First-principles data

KCdIrH6 (space group F-43m) was studied in LDA (VWN), where its computed electronic band gap equals 3.1 eV. HMo2 (space group C2/m, #12) (in the V2H lattice) was studied in HSEsol, where its computed electronic band gap equals 0.0 eV.